{"formula": "amorphous In-Ga mixed oxide with a molar In-to-Ga ratio of 2:1", "case": "O atom (bonded to 1 In and 2 Ga; 3.06 Å from the defect) at an O vacancy holding one H (charge +1; as H on metal; the missing O was bonded to 2 In and 2 Ga; nearest metals Ga at 2.0 Å, In at 2.0 Å, In at 2.2 Å, Ga at 2.5 Å and Ga at 3.7 Å)", "xc": "HSE06 on r²SCAN geometries", "remark": "such values missed their lab check; a learned potential made the glass", "quadrupole coupling C_Q of ¹⁷O [MHz]": 4.15}